The initial uptake of tetrakis(dimethylamido)hafnium after the inhibitor bis(dimethylamino)dimethylsilane (100 Pa; a layer with a one-molecule gap in each cell wherever it stays, which leaves SiOCH with none) on bare W(110) versus methylated amorphous SiO$_{2}$ (a model of SiOCH), with 2.8 Si-CH$_{3}$ and 1.4 OH per nm² (precursor at 10 Pa) was studied in transition-state theory on r2SCAN+rVV10 (no better than guessing on published processes) (remark: this method missed its lab check on sticking probabilities; first steps on ideal surfaces, not a film's selectivity; one patch of a glass that a learned potential made; the slab may have a lower form; this approach missed its lab check on selectivity; uptake on SiOCH may be too high; uptake on W(110) may be too high), where its log10 of the uptake rate on W(110) over that on SiOCH (150 °C) equals 0.0, its log10 of the uptake rate on W(110) over that on SiOCH (250 °C) equals 0.0 and its log10 of the uptake rate on W(110) over that on SiOCH (350 °C) equals 0.0.